Computed values

Q: What does LDA give for Ba1 Cu2 O4 Se2 Sr3 (I4mm, No. 107) (remark: doubtful: it includes the strain energy of another functional's geometry)?
A: The E_mix (ref. Ba2CuO2Se and Sr2CuO2Se, both P4/mmm) is 5.526 meV/atom.